[r2SCAN meta-GGA] P substitution for Si at the (101) TB in MnP-type NiSi, substituting for Si 0.3 Å from the boundary plane, one solute atom per 1.01 nm² (remark: not checked against measurements): segregation energy from substitutional solution in the NiSi bulk (negative when the solute is bound) = -0.17 eV